DFT results

crystal; space group; theory; result
CsLiCdS2; P3m1, no. 156; PBEsol; "lowest optical phonon at the zone centre (negative if imaginary) 55.64 cm⁻¹; mean electronic relative permittivity 4.859; mean lattice thermal conductivity at 300 K 2.271 W/(m K); lattice thermal conductivity across the c axis at 300 K 2.372 W/(m K); lattice thermal conductivity along the c axis at 300 K 2.070 W/(m K); mean lattice thermal conductivity at 300 K with a single isotope of each element 2.281 W/(m K)"
NaMg3ZnPAs2; Pmm2; PBEsol; formation energy -0.46 eV/atom